[optB88-vdW] Ta2Nb2V3C7 (R-3m), Si substituting for C (next to 6 V), 14.3% Si: electronic DOS in a window of about ±0.4 eV centered on the Fermi energy = 0.581 states/eV per atom